Within r2SCAN+rVV10, C₁₁H₁₄N₂O₄ (P2₁) is found to have a per-atom electron population of the occupied C(2p) states of 2.7, a centre of gravity of the occupied C 2p states with respect to the top of the valence band of -4.41 eV, a per-atom electron population of the occupied H(1s) states of 0.6, a centre of gravity of the occupied H 1s states with respect to the top of the valence band of -5.30 eV, a per-atom electron population of the occupied O(2p) states of 4.8 and a centre of gravity of the occupied O 2p states with respect to the top of the valence band of -3.54 eV. Ti₄Sn₂N (titanium tin nitride) (I4/mmm) was studied in r2SCAN meta-GGA, where its atomic volume equals 17.0 Å³/atom. Within r2SCAN+rVV10 shifted to the HSE06 gap, (C4H10O2N)Cl·H2O (P1) is found to have a direct optical absorption onset E_onset at 1 μm⁻¹ of 6.66 eV, a theoretical absorption onset relative to the band gap of 0.05 eV, a direct optical absorption onset E_onset at 10 μm⁻¹ of 7.81 eV, a direct contribution to the absorption coefficient at 589 nm of 0.00 per μm and an ideal solar cell efficiency η (thickness L = 0.5 μm, direct absorption) of 0.0 %. NbV₂ intermetallic (Fd3̄m) was studied in r2SCAN meta-GGA, where its per-atom electron population of the occupied Nb(4d) states equals 4.3, its EF-referenced center of mass of the occupied Nb 4d partial DOS equals -1.41 eV, its per-atom electron population of the occupied V(3d) states equals 3.9 and its EF-referenced center of mass of the occupied V 3d partial DOS equals -1.17 eV.